Computed values

hexagonal MoP (evaluated at temperature T = 300 K) was studied in r2SCAN (remark: metallic, and in good metals electrons carry most of the heat; the lattice part leaves out scattering by electrons, so may be too high), where its electronic thermal conductivity by Wiedemann Franz at 300 K equals 66 W/(m K), its lattice thermal conductivity equals 48 W/(m K), its isotopically pure lattice thermal conductivity equals 56 W/(m K), its lattice thermal conductivity in 100 nm grains equals 24 W/(m K), its lattice thermal diffusivity equals 20 mm²/s, its isochoric heat capacity equals 2.43 MJ/(m³ K) and its heat capacity weighted anharmonic linewidth percent of frequency equals 0.34.
Within r2SCAN, tetragonal RhIn₃ (P4₂/mnm) (evaluated at temperature T = 300 K) (remark: metallic, and in good metals electrons carry most of the heat; the lattice part leaves out scattering by electrons, so may be too high) is found to have an electronic thermal conductivity by Wiedemann Franz at 300 K of 10 W/(m K), a lattice thermal conductivity of 1.1 W/(m K), an isotopically pure lattice thermal conductivity of 1.1 W/(m K), a lattice thermal conductivity in 100 nm grains of 0.92 W/(m K), a lattice thermal diffusivity of 0.59 mm²/s, an isochoric heat capacity of 1.81 MJ/(m³ K) and a heat capacity weighted anharmonic linewidth percent of frequency of 4.4.